Formula, Space group, System, Functional, Remark, Result
the reaction CH3CH* + O* → CH2CH* + OH* on W(110), -, -, RPBE//rev-vdW-DF2, not checked against measurements, ΔE_rxn (species adsorbed separately) 0.57 eV
OsAl, Pm-3m, -, RPBE + defect scattering theory, not checked against measurements; spin-orbit coupling would change it; it's magnetic in only some functionals, "Δρ0 per at.% excess Os, Os_Al antisite-compensated, dilute limit 6.33 μΩ cm"
the gas-phase ligand exchange MoF6 + SiH(CH3)3 → MoHF5 + SiF(CH3)3, -, -, ωB97X-D3(BJ), -, "Mo-H distance (new bond, first product) 1.65 angstrom; Mo-H Mayer BO (bond formed, product 1) 0.92; charge on Mo in the first product from Hirshfeld population analysis 1.06 e; Si-F distance (new bond, second product) 1.62 angstrom; Mayer bond order of the new Si-F bond in the second product 1.07; Si Hirshfeld charge (product 2) 0.45 e"
amorphous HfO₂ with 6.7×10¹⁴ OH/cm², -, "reaction O-[C8H11O2Si]* + Hf(NMe2)4 → O-Hf(NMe2)3* + [C8H11O2Si]NMe2* (Hf(NMe2)4 = tetrakis(dimethylamido)hafnium) at a full inhibitor layer of trimethoxy(phenyl)silane (bound by SiPh(OMe)3 + H* → SiC8H11O2* + CH4O; 2.5 per nm²), less one molecule per cell,, 1.19 nm² cell", optB88-vdW//r²SCAN+rVV10, not checked against measurements; one patch of a glass that a learned potential made; the reference layer relaxed to a lower form, "ΔE, separated reactants → adsorbed products -0.07 eV"
lone Cu atom on a substrate-free pristine GaS single layer, -, -, r²SCAN+rVV10, this method missed its lab check, "E_bind at the most favourable binding site, free-atom reference, positive when bound 1.57 eV; relative energy of the deepest site (zero: Cu atom in its bulk) 2.57 eV"
"bare Si(100), with buckled dimers (p(2×2))", -, "W atom (in Cl2OW; bonded to O and 2 Cl, and to Si of the surface) of reacted WOCl4 (split into Cl2OW (on Si) and 2 × Cl (on Si)), coverage 0.85 per nm²", r²SCAN ΔSCF on r²SCAN+rVV10 geometries, not checked against measurements; other products may be lower; less sure for a transition metal in a compound, initial-state part of the W 4f7/2 shift (relative to W bonded to O and 4 Cl in gaseous WOCl4) -2.38 eV
cluster of 3 Pt atoms on the bare TiN(100) surface, -, unreacted with the surface, r²SCAN+rVV10, this method missed its lab check, energy of the heaped or upright form less the flat-lying form 0.10 eV
low-cristobalite SiO₂ (101) facet terminated by single silanols at 4.9/nm², -, "O atom (in Cl3HHfLaO2; bonded to H and La; accepting an H bond from O) of the adsorbed product of the step La-O-H* + HfCl4 → La-O-HfCl3* + HCl (earlier: LaCp3 binds at O-H and loses Cp as CpH, then H2O replaces the grafted group's Cp with OH, releasing CpH (twice)), coverage 0.61 per nm²", HSE06 ΔSCF on r²SCAN+rVV10 geometries, "its lab check passed, but had no case like this; the product may have lower forms", oxygen 1s ionisation energy referred to the adsorbate-free surface's vacuum level after calibration against a single measured line 536.33 eV; XPS chemical shift of O 1s from the substrate component -1.62 eV
TaN (tantalum(III) nitride), "P6̄m2, no. 187", "WC-type structure, under a constant hydrostatic tension of 2 GPa, in shear on (0001) along [1-100], other stresses relaxed, stress and strain counted from the hydrostatic state", GGA-PBEsol, -, Cauchy shear stress at 1.4% shear strain 3.49 GPa; Cauchy shear stress at 3.5% shear strain 8.66 GPa; Cauchy shear stress at 7% shear strain 16.8 GPa; Cauchy shear stress at 10.5% shear strain 23.7 GPa; Cauchy shear stress at 12.2% shear strain 26.1 GPa; Cauchy shear stress at 14% shear strain 27.6 GPa
"Al self-interstitial diffusing along a grain boundary in CsCl-type RuAl (Σ5 symmetric tilt, (310) plane, [001] axis)", -, -, GGA-PBEsol, not checked against measurements; may depend on the cell's width, energy barrier to migration along [13̄0] 3.00 eV
Sb + Pt system (two neutral atoms in free space), -, "lowest electronic state found, relative to the separate atoms", scalar-relativistic LDA, not checked against measurements, interatomic potential at 0.9 Å 499.5 eV; interatomic potential at 1 Å 315.2 eV; interatomic potential at 1.1 Å 201.3 eV
amorphous Ga2O3, -, defect-free, HSE06 on r²SCAN geometries, such values missed their lab check; a learned potential made the glass, "¹⁷O NMR quadrupolar coupling C_Q (mean absolute value, averaged over 4 melt-quench models) 5.23 MHz; average magnitude of the ¹⁷O quadrupole coupling constant C_Q, lowest of 4 melt-quenched structures 5.14 MHz; average magnitude of the ¹⁷O quadrupole coupling constant C_Q, highest of 4 melt-quenched structures 5.33 MHz; scatter (1σ) of the mean size of the quadrupole coupling C_Q of ¹⁷O (over 4 quenched samples) 0.08 MHz; mean size of the quadrupole coupling C_Q of ⁷¹Ga (mean over 4 quenched samples) 16.9 MHz; mean size of the quadrupole coupling C_Q of ⁷¹Ga (lowest of 4 quenched samples) 16.6 MHz"